DFT results

[HSE06+D3] orthorhombic Tl2CdSe2 (Ibam): formation energy from the elements = -0.43 eV atom⁻¹